Compound, Symmetry, Method, Electronic permittivity, Refractive index, Birefringence, Reflectance below the gap, Electronic polarisability [Å³ per formula unit]
Gd(NO3)(OH)2, P21, HSE06, 2.95, 1.72, 0.124, 0.070, 8.28
Ba2LuNbO6, Fm-3m, HSE06, 4.27, 2.07, 0.000, 0.121, 18.3